compound & space group & theory & result \\
\hline
trigonal NaKTeBr$_6$ & P312 & r²SCAN+rVV10 shifted to the HSE06 gap & n$_{⊥c}$ (λ = 589 nm) 2.27; n (E ∥ c, λ = 589 nm) 2.26 \\
FrCa(CO3)F & P-62m & r²SCAN shifted to the HSE06 gap & n$_{⊥c}$ (λ = 589 nm) 1.67; n (E ∥ c, λ = 589 nm) 1.56 \\
NiFeSnO4 & Imma & r²SCAN+U shifted to the HSE06 gap & refractive index n$_a$ at 589 nm 2.04; refractive index n along [010] at λ = 589 nm 2.09; n (E ∥ c, λ = 589 nm) 2.10 \\
triclinic C$_{13}$H$_{15}$NO$_4$ & P$\bar{1}$ & r²SCAN+rVV10 shifted to the HSE06 gap & index of refraction at 23° to the a-axis for a wavelength of 589 nm 1.53; refractive index at 589 nm in a direction 28° from the b axis 1.87; n (λ = 589 nm, E at 23° to c) 1.94 \\
monoclinic Nd$_4$CuTe$_5$O$_{15}$Cl$_3$ & C2 & r²SCAN shifted to the HSE06 gap & n (λ = 589 nm, E at 62° to c) 2.02; index of refraction at 27° to the a-axis for a wavelength of 589 nm 2.05; refractive index n along [010] at λ = 589 nm 2.06 \\
monoclinic Pb$_3$Li$_2$Cl$_8$ & C2/m & r²SCAN+rVV10 shifted to the HSE06 gap & refractive index at 589 nm nearly normal to the bc plane 1.93; refractive index n along [010] at λ = 589 nm 2.00; n (λ = 589 nm, E at 4° to c) 2.00 \\
monoclinic C$_4$H$_6$CuO$_6$ & P2$_1$/c & r²SCAN+rVV10 shifted to the HSE06 gap & n (λ = 589 nm, E at 23° to c) 1.50; index of refraction at 41° to the a-axis for a wavelength of 589 nm 1.62; refractive index n along [010] at λ = 589 nm 1.72 \\
tetragonal WTl$_2$Cl$_6$ & I4/mmm & r²SCAN+U+rVV10 shifted to the HSE06 gap & n$_{⊥c}$ (λ = 589 nm) 2.39; n (E ∥ c, λ = 589 nm) 2.21 \\